formula & case & theory & remark & result \\
\hline
M-phase (P21/c) ZrO2 (111) film with 5 layers of metal ions and vacuum on both sides & bare slab subjected to a biaxial strain of +3% & r2SCAN+rVV10 & not checked against measurements & cation interlayer distance d_1,2, counted from the surface and averaged over the two sides of the slab 2.759 Å; cation interlayer distance d_2,3, counted from the surface and averaged over the two sides of the slab 2.771 Å \\
freestanding HfO2 membrane with (110) faces and 6 cation layers, derived from the tetragonal P42/nmc polymorph & hkl for a 3.6 × 3.6 × 5.2 Å cell, 1×2 in-plane cell, bare, symmetry enforced & r2SCAN+rVV10 & not checked against measurements; keeps its phase only while its symmetry is held & cation interlayer distance d_1,2, counted from the surface and averaged over the two sides of the slab 2.421 Å; cation interlayer distance d_2,3, counted from the surface and averaged over the two sides of the slab 2.588 Å; cation interlayer distance d_3,4, counted from the surface and averaged over the two sides of the slab 2.520 Å \\
unsupported 6-cation-layer (001) slab cleaved from ferroelectric o-Hf0.5Zr0.5O2 (Pca21) & polar axis c, Hf and Zr in alternate planes, with 2 × (O added as a peroxide) on each face per 26 Å² cell, faces named by its polarization as cut & r2SCAN+rVV10 & not checked against measurements; the film left that phase as it relaxed, and what it became depends on the search & d_1,2 (cation layers numbered from the P+ surface) 2.619 Å; d_2,3 (cation layers numbered from the P+ surface) 2.642 Å; d_3,4 (cation layers numbered from the P+ surface) 2.638 Å; d_4,5 (cation layers numbered from the P+ surface) 2.642 Å; d_5,6 (cation layers numbered from the P+ surface) 2.628 Å \\